Calculated properties

Within revPBE+D3(BJ), Cd8Zn4Se3S5Te4 (P1) (remark: doubtful: it includes the strain energy of another functional's geometry) is found to have a formation energy of -0.52 eV per atom.
Within DFT-PBEsol, Na2TaNbO6 (R3) is found to have a formation energy of -2.67 eV per atom.
K2La2O12SnZr3 (I4mm) was studied in DFT-PBE, where its formation energy equals -2.91 eV per atom.
Within DFT (LDA), Mg2STe (Pmn21) is found to have a formation energy of -1.09 eV per atom.